Within r2SCAN molecular dynamics, one impact of a neutral 25 eV Ne atom on clean monoclinic HfO2(-111) surface (normal incidence, impact parameters 0.80 Å to O (1.2 Å deep) and 1.59 Å to Hf (1.2 Å deep), slab at 0 K, depth measured from the topmost host atom, positive inward) (remark: one trajectory, not a mean) is found to have a nearest-neighbor distance dNN of the projectile at 0.8 fs of 3.34 angstrom, a nearest-neighbor distance dNN of the projectile at 5 fs of 2.90 angstrom, a nearest-neighbor distance dNN of the projectile at 9.2 fs of 2.42 angstrom, a nearest-neighbor distance dNN of the projectile at 13.5 fs of 1.84 angstrom, a nearest-neighbor distance dNN of the projectile at 18.3 fs of 1.43 angstrom and a nearest-neighbor distance dNN of the projectile at 19.4 fs of 1.43 angstrom.

Within r2SCAN molecular dynamics, one impact of a neutral 25 eV Ar atom on α-quartz SiO2(0001) with 9.7 geminal silanols per nm², after 6.3 exchanges per nm² of OH for Cl (incident along the normal, on a line that passes 1.52 Å from Cl 0.7 Å above the top and 1.33 Å from O 2.2 Å below the top, slab at 0 K, depths below the host's highest atom, negative above it) (remark: one trajectory, not a mean) is found to have a nearest-neighbor distance dNN of the projectile at 478.9 fs of 3.87 angstrom.

One impact of a neutral 25 eV Ne atom on Br/Si(100)-(2×1) (two Br per dimer, one on each atom) (normal incidence aimed 0.93 Å from Br and 0.70 Å from Si, the first 2.1 Å above the top and the second at the top, slab at 0 K, host's highest atom as depth zero with negative values above it) was studied in r2SCAN molecular dynamics (remark: one trajectory, not a mean), where its nearest-neighbor distance dNN of the projectile at 0.8 fs equals 3.40 angstrom, its nearest-neighbor distance dNN of the projectile at 5 fs equals 2.78 angstrom, its nearest-neighbor distance dNN of the projectile at 9.3 fs equals 2.18 angstrom, its nearest-neighbor distance dNN of the projectile at 13.7 fs equals 1.65 angstrom, its nearest-neighbor distance dNN of the projectile at 16.9 fs equals 1.46 angstrom and its nearest-neighbor distance dNN of the projectile at 19.5 fs equals 1.51 angstrom.

One impact of a neutral 50 eV Ar atom on monolayer of WSe2 (incident along the normal, on a line that passes 1.12 Å from Se at the top and 1.16 Å from W 1.7 Å below the top, slab at 0 K, depths below the host's highest atom, negative above it) was studied in r2SCAN molecular dynamics (remark: one trajectory, not a mean), where its nearest-neighbor distance dNN of the projectile at 23.7 fs equals 1.65 angstrom, its nearest-neighbor distance dNN of the projectile at 30.3 fs equals 1.65 angstrom, its nearest-neighbor distance dNN of the projectile at 90.8 fs equals 2.11 angstrom, its nearest-neighbor distance dNN of the projectile at 173.2 fs equals 3.15 angstrom, its nearest-neighbor distance dNN of the projectile at 243.8 fs equals 2.49 angstrom and its nearest-neighbor distance dNN of the projectile at 300.1 fs equals 4.28 angstrom.